First-principles data

formula  space group  functional  shear modulus [GPa]  elastic modulus (E) [GPa]  Poisson's ratio ν  density [g/cm3]  B [GPa]  universal anisotropy
Sr2AlSbTe5  Cmc21, no. 36  r2SCAN+rVV10  17.7  45.7  0.29  5.37  35.9  1.1
SrMn(SeO4)2  R-3, no. 148  r2SCAN+U  28.6  73.5  0.29  4.48  56.0  0.74
ordered NbW2.5Mo2.5  C2/m, no. 12  r²SCAN  129  334  0.30  13.6  276  0.18
Ba2ZnSi2  C2/m, no. 12  r²SCAN  24.9  60.7  0.22  4.62  36.0  0.49
cesium hexafluorobromate  R-3, no. 148  r²SCAN  6.1  16.0  0.31  3.78  13.9  3.5
C5H8NO4Tl  P21, no. 4  r2SCAN+rVV10  9.1  23.9  0.31  3.21  20.1  1.7
Nb8Au  I4/mmm  r²SCAN  49.0  135  0.38  9.67  183  0.09
MgPtAl  P-62m, no. 189  r²SCAN  38.0  103  0.36  8.14  120  0.76
La2FeRuAs2O2  P-4m2  r²SCAN  45.9  119  0.29  7.06  93.2  0.33
YMn2AlO2(BO3)2  Pc, no. 7  r2SCAN+U  56.4  149  0.32  4.12  136  0.61
La2IrPd3Si4  P-4m2  r²SCAN  50.3  134  0.33  8.26  133  1.6
Li3NbO4  I-43m  r²SCAN  64.6  161  0.24  3.99  104  0.90